At the transition-state theory on optB88-vdW//r2SCAN+rVV10 level, dicarbonyl(cyclopentadienyl)(ethyl)ruthenium adsorbed on amorphous WO3 with 4.1 OH/nm² (model of the native oxide on W) (1.46 nm² cell) (remark: not checked against measurements; one patch of a glass that a learned potential made) shows a molecular desorption activation energy from the local Arrhenius slope at 250 °C of 0.81 eV, a log10 of the molecular desorption rate constant in s⁻¹ at 150 °C of 8.4, a log10 of the molecular desorption rate constant in s⁻¹ at 250 °C of 10.3, a log10 of the molecular desorption rate constant in s⁻¹ at 350 °C of 11.5 and a log10 of the molecular desorption rate constant in s⁻¹ at 450 °C of 12.4.